First-principles data

## AlSb (F-43m) with Ge replacing 1.56% of the Sb atoms (2.7×10²⁰ cm⁻³), periodic array of neutral dopants, at the undoped r2SCAN+rVV10 lattice, no spin-orbit coupling
LAK on r2SCAN geometries results
remark: the same calculation in HSE06 missed its lab check
computed change in the band gap on doping (between the host-like band edges): -0.023 eV

## wurtzite GaN in P63mc, Au on Ga's site, charge -1, spin 1/2, about C3v symmetry, nucleus: Ga with 4 N at 1.95 to 1.96 Å, 5.15 Å from the atom with the most spin
HSE06 results
quadrupole coupling eQVzz/h of ⁶⁹Ga: 0.43 MHz
net spin on the atom (in its Voronoi cell): 0.004 electrons
net s spin on the atom (in its PAW sphere): 0.001 electrons
net p spin on the atom (in its PAW sphere): 0.002 electrons

## short-circuited Pt/o-Hf0.5Zr0.5O2/Pt heterostructure (polar Pca2_1 phase, all layers (111)-oriented), 6 cation planes thick, ordered alloy, fcc Pt strained to fit the film, abrupt single-domain model, polarization counted from cubic fluorite, with W in place of all the outermost cations and 1 O added for each outermost cation at its top interface, polarized away from the top interface, at the interface that the polarization points away from
r2SCAN+rVV10 results
remark: not checked against measurements; an electrode reconstructed; the film became distorted at an interface; the film reconstructed here
distance from the film's outermost cations to the electrode's first plane: 3.70 Å
buckling of the electrode's first plane: 0.12 Å
Bader charge of the nearer half of the electrode: 2.59 e/nm²
mean Bader charge of the film's outermost O: -0.90 e
greatest height of the film's O beyond its outermost cations: 1.74 Å

## rearranged form of amorphous Si3N4 with NH2 and NH, then modified (added HF: 6.9 per nm²), recoil ejection of SiF2 from the surface, kick along the outward normal to the group SiF2 as a whole, which has 2 Si-N bonds to the surface and whose Si lies 3.41 Å below the highest atom, 1.16 nm² cell at 0 K, one trajectory after a recoil of 14.59 eV, the departing fragment being the kicked atoms with any ligands that hung on them, less any that have broken away
r2SCAN molecular dynamics results
remark: a learned potential made the glass
force pulling the departing fragment back (at 8.26 fs): 7.24 eV/Å
force pulling the departing fragment back (at 17.06 fs): 7.91 eV/Å
force pulling the departing fragment back (at 29.06 fs): 6.93 eV/Å
force pulling the departing fragment back (at 47.06 fs): 5.17 eV/Å
force pulling the departing fragment back (at 79.44 fs): 0.41 eV/Å
force pulling the departing fragment back (at 120.56 fs): -0.30 eV/Å

## Si-N bond rupture at SiF2-NH in the SiF2NH(SiH2NH)3 ring by F⁻ in aqueous solution, as a cluster model of SiN_x, 3 further explicit waters, etchant at 1 mol/L, associative path
PBE0-D3(BJ)/SMD//B3LYP-D4 results
remark: this method missed its lab check
Gibbs energy of the reactant complex relative to the separated reactants (25 °C): 22.8 kJ/mol
Gibbs energy of the first transition state relative to the separated reactants (Si-O forms and H transfer, 25 °C): 56.5 kJ/mol
Gibbs energy of the first intermediate relative to the separated reactants (adduct, 25 °C): 32.8 kJ/mol
Gibbs energy of the second transition state relative to the separated reactants (H transfer, 25 °C): 48.2 kJ/mol
Gibbs energy of the second intermediate relative to the separated reactants (adduct, 25 °C): 18.3 kJ/mol
Gibbs energy of the third intermediate relative to the separated reactants (adduct, 25 °C): 18.1 kJ/mol

## diffusion of the pair of substitutional Ru and a vacancy on Ti sites along the (011) twin boundary in C54 TiSi2, with a the shortest axis and c the longest
RPBE results
remark: not checked against measurements; a path might leave an antisite behind
migration barrier (along [100]): 4.09 eV
migration barrier in the easiest direction minus the bulk's: -0.11 eV
migration barrier in the easiest direction minus the bulk's, plus the segregation energy: -0.42 eV

## gas-phase dissociative electron attachment e⁻ + SnMe(OMe)2 → SnMe(OMe)⁻ + OCH3
CCSD(T)//ωB97X-D3(BJ) results
remark: not checked against measurements
thermochemical threshold energy at 0 K: 1.18 eV

## amorphous oxide with a metal composition of In:Ga:Zn = 4:1:1, O atom (bonded to 2 In, 1 Ga and 1 Zn; 3.01 Å from the defect) at interstitial H (charge -1; as a hydroxyl; nearest metals Ga at 2.5 Å, Ga at 2.5 Å, In at 2.6 Å, In at 2.7 Å and In at 2.8 Å)
HSE06 on r2SCAN geometries results
remark: such values missed their lab check; a learned potential made the glass; the structure isn't a minimum in HSE06; metals trap two of the electrons, and in HSE06 such forms are almost never as stable as charge +1
quadrupole coupling C_Q of ¹⁷O: -0.98 MHz

## the reaction CH3CH2OH* → CH3CHOH* + H* on Ru(0001) precovered with 1.3 dmbd per nm², 1.59 nm² cell, dmbd: 2,3-dimethylbutadiene
harmonic transition-state theory on RPBE//rev-vdW-DF2 results
remark: the reactant is unbound in this method, so this means little
log10 of the forward rate constant in s⁻¹ (200 °C): 4.2
log10 of the forward rate constant in s⁻¹ (300 °C): 5.6
log10 of the forward rate constant in s⁻¹ (400 °C): 6.7

## non-crystalline InGaZnO4, O atom (bonded to 1 In, 1 Ga and 2 Zn; 3.21 Å from the defect) at an O vacancy with one H 2.3 Å away (charge -1; as H on metal; the missing O was bonded to 1 In and 2 Ga; the metals nearest to the vacant site are Ga at 1.5 Å, Zn at 1.6 Å, Zn at 2.3 Å, Ga at 2.5 Å and Ga at 3.0 Å)
r2SCAN results
remark: such values missed their lab check; a learned potential made the glass; metals trap two of the electrons, and in HSE06 such forms are almost never as stable as charge +1
quadrupole coupling C_Q of ¹⁷O: -1.58 MHz
field-gradient asymmetry η: 0.15

## amorphous oxide with a metal composition of In:Ga:Zn = 3:1:1, 11 O atoms (those within 4 Å of the defect) at an O vacancy (charge +2; the missing O was bonded to 4 In; nearest metals In at 2.2 Å, In at 2.6 Å, In at 2.7 Å, In at 3.1 Å and In at 3.6 Å)
r2SCAN results
remark: not checked against measurements; a learned potential made the glass; without the cell's charged background, about 0.2 eV higher per unit of positive charge
mean initial-state O 1s binding-energy shift (relative to the same atoms without the defect): -0.01 eV

## ZrSiO4 in I41/amd, F on O's site next to N on O's site, charge +1, spin 1/2, about Cs symmetry, nucleus: O with 1 Si at 1.62 Å and 2 Zr at 2.13 to 2.28 Å, 2.85 Å from the atom with the most spin, mean of 2 alike
r2SCAN on HSE06 geometries results
quadrupole coupling eQVzz/h of ¹⁷O: -2.59 MHz
net spin on the atom (in its Voronoi cell): 0.014 electrons

## monoclinic ZrO2 in P21/c, Ga on Zr's site next to interstitial F, charge 0, on the O site with 3 Zr at 2.05 to 2.16 Å, atom: O with 1 Ga at 2.00 Å and 3 Zr at 2.23 to 2.36 Å, 2.0 Å from the defect
HSE06 ΔSCF on r2SCAN geometries results
remark: such values missed their lab check
core-level O 1s binding-energy shift (relative to the same site in the perfect crystal): 0.09 eV
core-level O 1s binding-energy shift (relative to the mean over O's sites in the perfect crystal): 0.34 eV

## the reaction Co(CH2CHCH2)(CO)3* → Co(CH2CHCH)(CO)3* + H* on Si-terminated CoSi2(111) precovered with 8.1 Cl per nm², 1.49 nm² cell
harmonic transition-state theory on r2SCAN+rVV10//rev-vdW-DF2 results
remark: the same calculation in rev-vdW-DF2 missed its lab check on clean surfaces' barriers; the surface itself rearranges; the barrier may be too high, as the path starts above the reactants' lowest state; the layer rearranges into a higher form than its reference, and a lower one may exist; may be too fast, as any rise to the separated fragments isn't counted
log10 of the forward rate constant in s⁻¹ (200 °C): -9.8
log10 of the forward rate constant in s⁻¹ (300 °C): -5.9
log10 of the forward rate constant in s⁻¹ (400 °C): -3.2

## molybdenite (molybdenum disulfide) in P63/mmc, complex of an oxygen dopant on a sulfur site and a titanium dopant on a molybdenum site, 2H polytype, at the measured lattice, charge -2, Cs symmetry
RPBE results
bond length O-Ti (at the defect): 2.041 Å

## bilayer of PtSSe (S-Pt-Se from the bottom) on PtSSe (Se-Pt-S from the bottom) in AcB BaC stacking, sites lettered from the bottom, anions in capitals
rev-vdW-DF2 results
remark: not checked against measurements; sensitive to the choice of valence shells
energy relative to AcB CbA stacking: 84.82 meV per unit cell
interlayer spacing between the facing atomic planes: 3.573 Å

## reactant complex of the gas-phase abstraction Mo(N(CH3)2)4 + CH3 → Mo(CH3NCH2)(N(CH3)2)3 + CH4, doublet
ωB97X-D3(BJ) results
C-H distance (bond that the reaction breaks): 1.10 Å
C-H Mayer bond order (bond that the reaction breaks): 0.95
C-H distance (bond that the reaction forms): 2.55 Å
C-H Mayer bond order (bond that the reaction forms): 0.00

## theta-tantalum nitride in P-6m2, migration of the Zr_{Ta}–v_{Ta} pair, path: the lowest for long-range travel
RPBE results
remark: a rival form or path lies close; not checked against measurements
migration volume (positive if pressure raises the barrier): 3.4 Å³
slope of the migration barrier with tensile biaxial strain in the (001) plane: -198 meV/%
slope of the migration barrier with tensile strain under uniaxial stress along [100] (minimum over orientations): -128 meV/%
slope of the migration barrier with tensile strain under uniaxial stress along [100] (maximum over orientations): 35 meV/%

## added nitrogen atom in amorphous W4N, mean over cells
r2SCAN results
remark: not checked against measurements; the glass itself settled at a site, which makes this unsure; the glass itself settled at a saddle, which makes this unsure; exchange with the host's own atoms wasn't searched, and may be easier; a learned potential made the glass
zero-point correction to the activation energy of diffusion: -0.03 eV

## W impurity in a Σ3 [1-10](112) symmetric tilt boundary of FCC Rh, substituting for Rh, 1.41 solute atoms per nm²
r2SCAN results
remark: the solute's site lies off the boundary plane
shortest W-Rh distance: 2.63 Å
Bader charge of the W solute: 1.17 e
expansion normal to the boundary, relative to the clean one: 0.01 Å

## Zn_Hf point defect close to the interface of amorphous HfO2 on amorphous InGaZn4O7, 2.5 Å into the amorphous HfO2 from interface 1, at a site bonded to 7 O
HSE06 results
remark: one site in one model; involves a charge at which the stack's own anions bond to each other; not converged with the cell's size; this method missed its lab check; includes rebonding
mass-weighted displacement ΔQ between the charge states (+2/-2): 24.7 amu^½ Å

## adsorbate-free Ge(100) reconstructed p(2×2) with buckled dimers, reaction SiH(NMe2)3 → SiH(NMe2)2* + NMe2* (dissociative adsorption), 1.28 nm² cell
r2SCAN+rVV10 results
length of the new Si-Ge bond in the product: 2.40 Å
length of the new N-Ge bond in the product: 1.87 Å

## 3C-silicon carbide in F-43m, interstitial silicon, 3C polytype, charge +3, spin 1/2, about C3v symmetry, nucleus: C with 4 Si at 1.82 to 1.90 Å, 3.65 Å from the atom with the most spin, mean of 3 alike
HSE06 results
remark: the cell is far too small for this state
isotropic ¹³C hyperfine coupling a: 30.5 MHz
axial ¹³C hyperfine coupling b (A∥ = a + 2b): 0.06 MHz
net spin on the atom (in its Voronoi cell): 0.005 electrons
net s spin on the atom (in its PAW sphere): 0.004 electrons
net p spin on the atom (in its PAW sphere): 0.001 electrons

## (100) surface of Si0.5Ge0.5 with each dimer capped by OH at silicon and H at germanium, the groups alternating sides along the row, surface Si atom (bonded to 2 Si and Ge, and to O of the adsorbate; 2.8 Å below the adsorbate-free surface's top heavy atom) beside adsorbed atomic O, coverage 0.82 per nm²
PBEsol ΔSCF on r2SCAN+rVV10 geometries results
remark: one random arrangement of the alloy; a bond of the surface opens
core-level Si 2p3/2 binding energy (from the vacuum level of the adsorbate-free surface, calibrated to one measured line): 104.53 eV
core-level Si 2p3/2 binding-energy shift (relative to the substrate's own line): 0.76 eV